Computed values

Within rev-vdW-DF2//r²SCAN+rVV10, the reaction HF(g) → F(surface) + 1/2 H2(g) on initially bare NiAl(110), after adsorbing 1.1 F per nm² (0.92 nm² cell) (remark: r2SCAN+rVV10 missed its lab check) is found to have a mean reaction energy (from zero up to this coverage) of -0.97 eV.
The reaction 1/2 F2(g) → F(surface) on (0001) surface of ruthenium with a quarter monolayer of oxygen in a (2×2) array of hcp hollows, following uptake of 11.9 fluorine atoms per square nanometer (A = 1.01 nm² per surface cell) was studied in RPBE//r²SCAN+rVV10 (remark: r2SCAN+rVV10 missed its lab check; a rebuilt layer, which a real surface needn't reach), where its mean reaction energy (from zero up to this coverage) equals -2.28 eV and its mean reaction energy (from 7.9 per nm² up to this coverage) equals -1.80 eV.
Within RPBE//r²SCAN+rVV10, the reaction 1/2 O2(g) → O(surface) on initially bare Cu(110), after adsorbing 8.4 O per nm² (0.72 nm² cell) (remark: r2SCAN+rVV10 missed its lab check; a rebuilt layer, which a real surface needn't reach) is found to have a mean reaction energy (from zero up to this coverage) of -1.38 eV and a mean reaction energy (from 5.6 per nm² up to this coverage) of -1.12 eV.
The reaction O(surface) + F2(g) → 2 F(surface) + 1/2 O2(g) on reconstructed fluorinated monoclinic ZrO2(-111) surface bearing F, after replacement of 2.3 O atoms per nm² with 2 F each (A = 1.33 nm² per surface cell) was studied in HSE06//r²SCAN+rVV10 (remark: not checked against measurements; a rebuilt layer, which a real surface needn't reach), where its mean reaction energy (from zero up to this coverage) equals -4.45 eV.
Within rev-vdW-DF2//r²SCAN+rVV10, the reaction HCl(g) → HCl(surface, split or whole) on β-Si3N4(0001) surface bearing 6.0 NH2 and 6.0 NH per nm², with 1.3 HCl per nm² adsorbed (A = 1.50 nm² per surface cell) (remark: not checked against measurements) is found to have a mean reaction energy (from zero up to this coverage) of -1.06 eV and a mean reaction energy (from 0.7 per nm² up to this coverage) of -1.16 eV.
Within r²SCAN+rVV10, the reaction HCl(g) → Cl(surface) + 1/2 H2(g) on Cl/Al(100) with 9.4 Cl atoms nm⁻² adsorbed on the originally clean surface (A = 1.27 nm² per surface cell) (remark: this method missed its lab check; a rebuilt layer, which a real surface needn't reach) is found to have a mean reaction energy (from zero up to this coverage) of -1.44 eV.
The reaction F(g) → F(surface) on F-covered Si(100) at 16.9 F atoms/nm², starting from the clean p(2×2) buckled-dimer surface (A = 1.18 nm² per surface cell) was studied in HSE06//r²SCAN+rVV10 (remark: r2SCAN+rVV10 missed its lab check on metals; a rebuilt layer, which a real surface needn't reach), where its mean reaction energy (from zero up to this coverage) equals -5.12 eV.
Within RPBE//r²SCAN+rVV10, the reaction 1/2 O2(g) → O(surface) on 4H-SiC(0001), with one H on each top Si atom, after adsorbing 1.0 O per nm² (0.98 nm² cell) (remark: r2SCAN+rVV10 missed its lab check on metals; on the hexagonally stacked one of this polytype's two terraces) is found to have a mean reaction energy (from zero up to this coverage) of -2.97 eV.